Compound & Symmetry & Theory & Volume [Å³/atom] \\
\hline
Ca3Sc2HfAs6 & C2/m & MACE-MPA-0 (machine-learned potential) & 23.3 \\
Cs2GeF2Cl4 & I4/mmm & HSE06 & 29.5 \\
Ti3Rh3Pt3Cu2Pd & P-1 & PET-OMat-S (machine-learned potential) & 14.4 \\
In4Bi3Sb & P-43m & MACE-MPA-0 (machine-learned potential) & 38.4 \\
La5TlS4 & I4/m & PET-MAD-S 1.6 (machine-learned potential) & 27.4 \\
Mg5Bi & R32 & r2SCAN & 23.9 \\
CoRhAs2S2 & P2_1 & r2SCAN & 15.3 \\
Bi3CuSiSe7 & P6_3 & MACE-MPA-0 (machine-learned potential) & 27.5 \\
Ir3Zn7 & C2/m & r2SCAN & 13.6 \\
Fe2CoGe & F-43m & r2SCAN & 11.5 \\
TaVCu & Cmmm & PBEsol & 14.0 \\
MgCd5Hg2Se8 & Cm & HSE06 & 28.8 \\